DFT results

| Formula | Symmetry | System | Method | Remark | Result |
|---|---|---|---|---|---|
| w-AlN:(Zn,O) with Zn substituting 4.17% of cations and O substituting 4.17% of anions | - | stress-free, one Al46Zn2N46O2 SQS, most favourable unconstrained ferroelectric reversal path identified in a cell of 48 f.u. | LDA | not checked against measurements | switching barrier 91.8 meV per formula unit |
| HN(CH3)2* on Al/Cu-terminated θ-CuAl2(101) | - | - | optB88-vdW//rev-vdW-DF2 | the same calculation in rev-vdW-DF2 missed its lab check | adsorption energy (negative if bound) -1.16 eV; formation energy (against CH4(g), NH3(g) and H2(g)) 0.72 eV |
| fluorinated wurtzite ZnO(10-10), with 11.9 F per nm² | - | ligand transfer F* + GeCl4 → Cl* + GeFCl3, which hands Cl to a top Zn atom (originally bonded to 4 F and 1 O), 1.34 nm² cell | ωB97M-V//r2SCAN+rVV10 | not checked against measurements; the surface is metastable, as it has a lower form | energy of the most strongly bound state found (relative to the separated reactants) -1.19 eV; reaction energy (from the most strongly bound state found to the separated products) 0.76 eV |
| InSb | F-43m | cleavage on the (111) plane, cut between atomic planes 2.84 Å apart, with In outermost on one side and Sb on the other | r2SCAN+rVV10 on r2SCAN geometries | not checked against measurements; may depend on the slab's thickness | rigid work of separation (both faces together, unrelaxed) 1.819 J/m² |
| ordered Hf0.5Zr0.5O2 | Pc | pair made of fluorine on the oxygen site and tungsten on the hafnium site, polar orthorhombic phase, Hf and Zr in alternate (001) planes, charge -1, spin 1, on the O site with 2 Hf and 1 Zr at a mean 2.11 Å, about C1 symmetry, nucleus: Zr with 7 O at 2.04 to 2.28 Å, 3.39 Å from the atom with the most spin | r2SCAN on HSE06 geometries | - | net spin on the atom (in its Voronoi cell) 0.012 electrons |
| Se substituted for the threefold-coordinated N of a dangling bond backed by three Ga, near the interface of SiO2 with the polar faces of GaN | - | depth 1.0 Å in the GaN, N-polar (000-1) face against SiO2, interface 2 | r2SCAN | one site in one model; one charge is only metastable; includes a wider rearrangement of the stack; its depth differs with its charge; the same calculation in HSE06 missed its lab check | transition level above valence band of GaN (+2/+1) -0.11 eV; transition level above valence band of GaN (+2/0) -0.14 eV |
| the reaction CH3NH2* → CH3* + NH2* on Al-terminated NiAl(100) | - | - | harmonic transition-state theory on optB88-vdW//rev-vdW-DF2 | the same calculation in rev-vdW-DF2 missed its lab check on barriers | log10 of the forward rate constant in s⁻¹ (200 °C) -4.1; log10 of the forward rate constant in s⁻¹ (300 °C) -1.0; log10 of the forward rate constant in s⁻¹ (400 °C) 1.1; log10 of the backward rate constant in s⁻¹ (300 °C, per site at unit coverages) -17.4; log10 of the reaction probability per collision from the gas (300 °C) -5.4 |
| 4H-silicon carbide | - | rhenium on the silicon site, energetically preferred configuration in each charge state | r2SCAN | not checked against measurements | relaxation volume (charge 0) 6.7 Å³; slope of the formation energy with tensile biaxial strain in the (001) plane (charge 0) -176 meV/%; slope of the formation energy with tensile strain under uniaxial stress along [100] (charge 0, minimum over orientations) -79 meV/%; slope of the formation energy with tensile strain under uniaxial stress along [100] (charge 0, maximum over orientations) -53 meV/% |
| a-In–Ga–Zn–O with cation ratio In:Ga:Zn = 2:1:2 | - | O atom (bonded to 1 Ga and 3 Zn at 1.90 to 2.05 Å), quenched structure 5, no defects | LAK on r2SCAN geometries | such values missed their lab check; a learned potential made the glass | quadrupole coupling C_Q of ¹⁷O 2.94 MHz |
| the reaction SiH4* → SiH3* + H* on Si-terminated NbSi2(10-12) precovered with 5.2 I per nm² | - | 1.53 nm² cell | rev-vdW-DF2 | the surface itself rearranges; the layer rearranges into a higher form than its reference, and a lower one may exist | Si-H distance in the transition state (breaking bond) 1.98 Å; magnitude of the transition state's imaginary frequency (rigid slab) 332 cm-1; net Bader charge on the adsorbate in the transition state -0.54 e; zero-point correction to the forward barrier -0.03 eV |
| SrTiO3 (perovskite, 8 f.u. cell, 4 Ba in place of Sr) | - | one quasi-random cell, (111) film at 0% biaxial strain, space group Cc | DD-PBE0 on r2SCAN+rVV10 geometries | not checked against measurements; for one orientation of the dopants | calculated band gap 3.58 eV |
| Ga2O3 in the amorphous phase | - | O atom (bonded to 3 Ga; 3.29 Å from the defect) at an O vacancy (charge +2; the missing O was bonded to 3 Ga; nearest metals Ga at 1.6 Å, Ga at 2.1 Å, Ga at 2.2 Å, Ga at 3.1 Å and Ga at 3.3 Å) | r2SCAN | not checked against measurements; a learned potential made the glass; includes a lasting rearrangement of the glass; without the cell's charged background, about 0.2 eV higher per unit of positive charge; with the core hole its sign may differ | initial-state O 1s binding-energy shift (relative to its element's mean in the defect-free film) 0.29 eV; initial-state O 1s binding-energy shift (relative to the same atom without the defect) -0.27 eV |